Computed values

* triclinic Cs2Sn5S11 (space group P1): r2SCAN formation energy -0.67 eV/atom
* orthorhombic BeMnO2 (space group Pna21): r2SCAN net magnetic moment 0.00 μB/atom
* orthorhombic EuLuCuTe3 (space group Cmcm): r2SCAN+rVV10 formation energy -1.33 eV/atom
* monoclinic Li2CoTiO4 (space group P2/m): r2SCAN+U calculated least direct gap 1.82 eV
* cubic AuBe5 (space group F-43m): PBE density 7.03 g/cm³, energy above competing phases -5 meV/atom, cohesive energy 3.71 eV/atom, states at Fermi level 0.16 per eV per atom
* aluminum orthophosphate-5 (space group P6cc): HSE06 calculated least direct gap 7.39 eV
* cubic La3TlC (space group Pm-3m): r2SCAN bulk modulus 59 GPa
* cubic Sr3BeO4 (space group P-43m): r2SCAN+rVV10 net magnetic moment 0.00 μB/atom